We ran r2SCAN + SOC on hole transport in InS [R3m, #160] and found that its absolute Seebeck coefficient S(T = 600 K) at doping level N = 1e+18 cm⁻³ is 555 μV/K, its absolute Seebeck coefficient S(T = 600 K) at doping level N = 1e+19 cm⁻³ is 358 μV/K, its absolute Seebeck coefficient S(T = 600 K) at doping level N = 1e+20 cm⁻³ is 173 μV/K and its absolute Seebeck coefficient S(T = 600 K) at doping level N = 1e+21 cm⁻³ is 50 μV/K.

We ran r2SCAN + SOC on holes in CaSn2O4 [Imma] and found that its absolute Seebeck coefficient S(T = 600 K) at doping level N = 1e+18 cm⁻³ is 648 μV/K, its absolute Seebeck coefficient S(T = 600 K) at doping level N = 1e+19 cm⁻³ is 450 μV/K, its absolute Seebeck coefficient S(T = 600 K) at doping level N = 1e+20 cm⁻³ is 258 μV/K and its absolute Seebeck coefficient S(T = 600 K) at doping level N = 1e+21 cm⁻³ is 100 μV/K.